Computed values

monoclinic Hf$_{0.5}$Zr$_{0.5}$O$_2$ (P21/c) alloyed with Y and P at 3.12% and 3.12% of the metal sites, respectively, 0 GPa, Hf$_{15}$Zr$_{15}$YPO$_{64}$ quasirandom supercell, single configuration | HSE06 | mean static permittivity (at fixed strain) 18.5 | lowest principal static permittivity (at fixed strain) 15.8 | middle principal static permittivity (at fixed strain) 19.1 | highest principal static permittivity (at fixed strain) 20.5
Y/Al co-doped BaTiO$_3$ perovskite (1 Y replacing Ba and 1 Al replacing Ti per 8 f.u.), single SQS realization, stress-free, space group Cm, pseudocubic a ≤ b ≤ c, single-domain, 0 K, fixed-strain (clamped) response | r²SCAN+rVV10 with PBEsol's Born charges and ε∞ (remark: this method missed its lab check; the cell is polar, so this may be a frozen ferroelectric's response) | mean static permittivity 104 | static permittivity along a 132 | static permittivity along b 132 | static permittivity along c 47.9
perovskite SrZrO$_3$ with 1 Bi and 1 K for Sr per 8 formula units, 0 K clamped monodomain response, lowest-energy atomic arrangement found, zero-stress geometry in Pm, axes a$_{pc}$ ≤ b$_{pc}$ ≤ c$_{pc}$ | LDA (remark: the same calculation in r2SCAN+rVV10 missed its lab check; functionals give different space groups; the cell is polar, so this may be a frozen ferroelectric's response) | mean static permittivity 43.6 | static permittivity along a 49.8 | static permittivity along b 41.2 | static permittivity along c 39.8
anatase TiO2 with 1 B for Ti and 1 F for O in 16 formula units, lowest arrangement found, stress-free, space group P1, the ideal anatase cell's axes a ≤ b, single domain at 0 K and fixed strain | r²SCAN+rVV10 with PBEsol's Born charges and ε∞ (remark: this method missed its lab check; the cell is polar, so this may be a frozen ferroelectric's response) | mean static permittivity 42.6 | static permittivity along a 54.1 | static permittivity along b 47.8 | static permittivity along c 25.9
polar o-HfO$_2$ with 6.25% of the cations replaced by Lu and 1.56% of the O sites left vacant as compensation, (111) film, equibiaxial strain -2%, one SQS realization, cell contents Hf$_{30}$Lu$_2$O$_{63}$ | r²SCAN+rVV10 (remark: not checked against measurements) | mean static permittivity (at fixed strain) 19.8 | static permittivity normal to the film (at fixed strain) 20.7 | mean optical permittivity 4.69 | static permittivity along the long axis a (at fixed strain) 17.6 | static permittivity along b (at fixed strain) 20.8 | static permittivity along the polar axis c (at fixed strain) 20.9
rock-salt MgO with 2 Ga in place of Mg and 1 vacant Mg site in a 16 f.u. cell, lowest-energy arrangement found, stress-free, space group I4/mmm, pseudocubic axes with a ≤ b ≤ c, single domain at 0 K, clamped strain | LDA (remark: the same calculation in r2SCAN+rVV10 missed its lab check; r2SCAN+rVV10 misses the rise in permittivity seen in real (Be,Mg)O films) | mean static permittivity 11.3 | static permittivity along a 9.95 | static permittivity along b 9.95 | static permittivity along c 13.9
polar orthorhombic (Pca21) HfO$_2$ with Sr on 6.25% of the cation sites and W on 6.25% of the cation sites, 0 GPa, Hf$_{28}$Sr$_2$W$_2$O$_{64}$ quasirandom supercell, single configuration | r2SCAN | mean static permittivity (at fixed strain) 24.7 | static permittivity along the long axis a (at fixed strain) 20.9 | static permittivity along b (at fixed strain) 27.4 | static permittivity along the polar axis c (at fixed strain) 25.6
BaZrO$_3$ (perovskite, 8 f.u.) with H interstitial (×2) and Ba vacancy (×1) defects, lowest-total-energy arrangement found, relaxed lattice and positions, Pmm2, c ≥ b ≥ a pseudocubic, uniform single domain at 0 K, cell held fixed | LDA (remark: the same calculation in r2SCAN+rVV10 missed its lab check; a very soft mode makes the permittivity uncertain along one axis) | mean static permittivity 38.3 | static permittivity along a 42.4 | static permittivity along b 33.6 | static permittivity along c 38.9
MgO:Cd (rock salt, 4 Cd_Mg in 16 f.u.), single-domain crystal at 0 K modeled by one zero-stress SQS, strain held fixed, space group P1, pseudocubic lattice constants a ≤ b ≤ c | r²SCAN+rVV10 with PBEsol's Born charges and ε∞ (remark: this method missed its lab check; r2SCAN+rVV10 misses the rise in permittivity seen in real (Be,Mg)O films) | mean static permittivity 14.6 | static permittivity along a 14.0 | static permittivity along b 14.8 | static permittivity along c 15.0
N-substituted SrZrO$_3$ perovskite (2 N replacing O, 1 O vacancy, 8-f.u. cell), most favorable arrangement found, cell and ions relaxed, space group P1, pseudo-cubic axes with a ≤ b ≤ c, monodomain fixed-strain response at 0 K | r²SCAN+rVV10 with PBEsol's Born charges and ε∞ (remark: this method missed its lab check; the cell is polar, so this may be a frozen ferroelectric's response) | mean static permittivity 32.9 | static permittivity along a 33.1 | static permittivity along b 33.8 | static permittivity along c 31.8
Gd,Ti-codoped polar orthorhombic (Pca2_1) Hf$_{0.5}$Zr$_{0.5}$O$_2$ with Gd on 6.25% and Ti on 3.12% of the cation sites and compensating vacancies on 1.56% of the O sites, 0 GPa, Zr$_{15}$Hf$_{14}$Gd$_2$TiO$_{63}$ quasirandom supercell, single configuration | HSE06 | mean static permittivity (at fixed strain) 25.6 | static permittivity along the long axis a (at fixed strain) 20.4 | static permittivity along b (at fixed strain) 25.8 | static permittivity along the polar axis c (at fixed strain) 30.8
(B, Li)-codoped rock-salt MgO (1 B and 1 Li replacing Mg, 16 formula units), single-domain Cm phase, lowest-energy configuration sampled, clamped at its stress-free lattice, 0 K, pseudocubic axes ordered a ≤ b ≤ c | PBEsol (remark: the same calculation in r2SCAN+rVV10 missed its lab check; r2SCAN+rVV10 misses the rise in permittivity seen in real (Be,Mg)O films) | mean static permittivity 10.3 | static permittivity along a 10.1 | static permittivity along b 10.1 | static permittivity along c 10.8
polar orthorhombic (Pca21) ZrO2 with Zn on 6.25% of the cation sites and Mo on 6.25% of the cation sites, stress-free, one quasi-random Zr28Zn2Mo2O64 cell | r2SCAN | mean static permittivity (at fixed strain) 30.7 | static permittivity along the long axis a (at fixed strain) 22.8 | static permittivity along b (at fixed strain) 32.9 | static permittivity along the polar axis c (at fixed strain) 36.5
Ruddlesden-Popper Sr$_4$Ti$_3$O$_{10}$ with Sr-site Pb substitution (x = 4/2 per formula unit), lowest-energy arrangement found, stress-free relaxation, SG P1, a ≤ b per the ideal Ruddlesden-Popper cell, single domain at 0 K with strain fixed | LDA (remark: the same calculation in r2SCAN+rVV10 missed its lab check; the cell is polar, so this may be a frozen ferroelectric's response) | mean static permittivity 130 | static permittivity along a 139 | static permittivity along b 88.0 | static permittivity along c 162
polar orthorhombic (Pca21) HfO2 with Sr on 3.12% of the cation sites, compensating vacancies on 1.56% of the O sites and uncompensated vacancies on 3.12% of the O sites, stress-free, one quasi-random Hf31SrO61 cell | LDA (remark: not checked against measurements) | mean static permittivity (at fixed strain) 21.7 | mean optical permittivity 5.53 | static permittivity along the long axis a (at fixed strain) 19.4 | static permittivity along b (at fixed strain) 23.1 | static permittivity along the polar axis c (at fixed strain) 22.5
monoclinic (P21/c) Hf0.75Zr0.25O2 with Gd on 6.25% of the cation sites and compensating vacancies on 1.56% of the O sites, stress-free, one quasi-random Hf23Zr7Gd2O63 cell | r²SCAN+rVV10 | mean static permittivity (at fixed strain) 17.7 | lowest principal static permittivity (at fixed strain) 14.9 | middle principal static permittivity (at fixed strain) 18.3 | highest principal static permittivity (at fixed strain) 19.8